First-principles data

We ran LAK on r2SCAN geometries on an O atom (bonded to 1 In and 3 Zn; 3.44 Å from the defect) at an O vacancy holding two H (charge +2; as one H on metal and a hydroxyl; the missing O was bonded to 2 In and 2 Zn; nearest metals Zn at 1.9 Å, In at 2.4 Å, Zn at 2.7 Å, In at 2.7 Å and Zn at 3.1 Å) in amorphous In-Zn-O with In:Zn = 1:2 (remark: such values missed their lab check; a learned potential made the glass) and found that its ¹⁷O quadrupole coupling constant (C_Q) is -1.04 MHz.
When AlH(CH₃)₂ on the Al/Rh-terminated (110) surface of RhAl at an initial PF₃ coverage of 3.0 nm⁻² (surface cell area 1.01 nm²) is calculated with r2SCAN+rVV10//rev-vdW-DF2 (remark: the same calculation in rev-vdW-DF2 missed its lab check on clean surfaces; a bond is so stretched that an adsorbate may be little more than its pieces), the shift in adsorption energy vs. the clean surface (positive if weaker) is 0.19 eV.
When the Al_Zr–Ti_Hf complex in HZO (Pc) (polar orthorhombic phase, Hf and Zr in alternate (001) planes, charge -2, spin 1/2, about C1 symmetry, nucleus: O with 1 Al at 1.91 Å, 1 Hf at 2.06 Å and 1 Zr at 2.18 Å, 2.79 Å from the atom with the most spin) is calculated with r2SCAN on HSE06 geometries, the eQV_zz/h at the ¹⁷O nucleus is -1.67 MHz and the local spin population from Voronoi analysis is 0.005 electrons.
When one Ar atom on free-standing graphene with a divacancy rebuilt as three pentagons and three heptagons is calculated with rev-vdW-DF2 on r2SCAN+rVV10 geometries (remark: r2SCAN+rVV10 missed its lab check on the few such cases measured; bonds of the sheet break open; the path crosses beside the opening; partly strain, at r2SCAN+rVV10's lattice constant), the energy at the translocation transition state relative to the isolated gas species and membrane is 19.95 eV and the permeation barrier from the physisorbed state is 20.04 eV.
When (Mg, Ti) co-doped layered hexagonal GaN with 16.7% Mg and 16.7% Ti on the cation sites, layers held flat (in-plane lattice fixed to that of wurtzite (0001) at 0% biaxial strain, one Ga₃₂Mg₈Ti₈N₄₈ special quasirandom structure) is calculated with PBEsol (remark: not checked against measurements), the energy above the wurtzite film is 351.6 meV per formula unit.
When Si segregated at the Σ7 (321)[1̄11] symmetric tilt grain boundary in fcc Cu (Cu substitutional site, 1.1 Å off the boundary plane, 1 solute/0.96 nm²) is calculated with r²SCAN (remark: this method missed its lab check), the E_seg vs. substitutional solute in bulk Cu (E_seg < 0: segregation favored) is -0.13 eV.
When Re_4 cluster adsorbed on Ta(110) (putative global minimum, unreacted with the surface) is calculated with PBEsol (remark: the same calculation in r2SCAN+rVV10 missed its lab check), the energy gain per atom on clustering of isolated adatoms (positive if clustering is favourable) is 0.25 eV, the adatom detachment energy (one atom, final state an isolated adatom) is 0.55 eV, the E/atom above the bulk metal is 0.93 eV, the cohesive energy per atom of the adsorbed cluster, including its bonding to the surface, vs. free atoms (positive = bound) is 7.86 eV and the dissociation energy into adsorbed 2-atom and 2-atom clusters is 1.00 eV.
When an O atom (bonded to 4 In; 3.87 Å from the defect) at interstitial H (charge -1; as H on metal; nearest metals In at 2.0 Å, In at 2.1 Å, In at 2.1 Å, In at 2.4 Å and In at 4.0 Å) in amorphous In-Ga-O with In:Ga = 3:1 is calculated with HSE06 on r2SCAN geometries (remark: such values missed their lab check; a learned potential made the glass; usually not the lowest form at this charge), the ¹⁷O quadrupole coupling constant (C_Q) is 1.59 MHz.
When the point defect Na_Al in sapphire (aluminum oxide) (M_tot = 2 μ_B at q = 0, M_tot = 1 μ_B at q = -1) is calculated with DD-r2SCAN (remark: such values missed their lab check), the emission linewidth at 0 K for electron capture by the 0 charge state is 0.83 eV.
When the point defect Hfᵢ in boron nitride (F4̄3m) (at the energy minimum of the migration path) is calculated with HSE06 (remark: not checked against measurements), the relaxation volume for q = +4, E_F at the VBM is 24.4 Å^3 and the relaxation volume (charge state +4, electron reservoir at the CBM) is 26.5 Å^3.
We ran r2SCAN+rVV10//rev-vdW-DF2 on CH3 adsorbed on Al-terminated RuAl(100) precovered with 5.6 Cl per nm² (1.07 nm² cell) (remark: the same calculation in rev-vdW-DF2 missed its lab check on clean surfaces; the search may have missed a lower arrangement of the layer) and found that its energy of adsorption (negative = exothermic) is -1.93 eV and its shift in adsorption energy vs. the clean surface (positive if weaker) is 0.19 eV.
We ran ωB97M-V//PBE0-D3(BJ) on the gas-phase reaction Mn(SiH3)(CO)5 → Mn(SiH3)(CO)4 + CO (remark: this method missed its lab check) and found that its Gibbs free energy change of the reaction at 700 K and 1 bar is 54 kJ/mol.
When F on O's site in amorphous InGaZnO4 of low density (4.75 g/cm³) (at an O site originally bonded to Ga at 1.88 Å, In at 2.10 Å, In at 2.22 Å, Zn at 2.47 Å, Fermi level at the conduction band minimum, against ½F2 and ½O2) is calculated with HSE06 (remark: a learned potential made the glass; not checked against measurements; one site in one model; may include the glass's own relaxation; includes a lasting rearrangement of the glass), the formation energy of the defect in the -1 charge state is -0.36 eV.
We ran r2SCAN+rVV10 on the band of the twist of NH2 bonded to Hf and Si (one mode per cell) at the reacting site after the step N-H* + HfCl4 → N-HfCl3* + HCl on a-Si₃N₄ surface (4.3 NH₂ nm⁻², 4.3 NH nm⁻²) (cell area 1.2 nm²) (remark: not checked against measurements; one small patch, and a learned potential made the glass; the product may have lower forms) and found that its out-of-plane IR intensity per cell is 0.0 km/mol.
When the B_Mg–N_O complex in B1 magnesia (charge -1, spin 1/2, about Cs symmetry, nucleus: B with 1 N at 1.42 Å, 1 O at 1.50 Å and 1 Mg at 2.38 Å, part of the defect and with the most spin) is calculated with DD-PBE0 on HSE06 geometries (remark: this charge is never the stable one), the isotropic ¹¹B hyperfine coupling constant is 784 MHz, the dipolar hyperfine coupling T of ¹¹B (A∥ = a_iso + 2T) is 34.4 MHz, the ¹¹B quadrupolar coupling constant C_Q is 3.60 MHz and the local spin population from Voronoi analysis is 0.677 electrons.
We ran HSE06 on r2SCAN geometries on a Ga atom (bonded to 5 O; to 4 O without the defect; 3.65 Å from the defect) at interstitial H (charge -1; as a hydroxyl; nearest metals Ga at 2.4 Å, Ga at 2.5 Å, In at 2.6 Å, In at 2.9 Å and Ga at 3.3 Å) in amorphous mixed oxide of indium, gallium and zinc in the atomic proportions 3:2:1 (remark: such values missed their lab check; a learned potential made the glass; metals trap two of the electrons, and in HSE06 such forms are almost never as stable as charge +1) and found that its ⁷¹Ga quadrupolar coupling constant C_Q is -13.6 MHz.